Simulation summary

r2SCAN meta-GGA run on silicon (Si) (Fd3̄m, cubic), (111) cleavage through a layer of substitutional C on Si sites, 1.95 C per nm² or 1 per 4 primitive cells of the plane, neutral cell, cut between atomic planes 2.36 Å apart, with C on the relaxed surface after cleaving (remark: may depend on the slab's thickness; may be a surface state) finished: depth of the highest filled level below the vacuum level (of the face with C) = 4.94 eV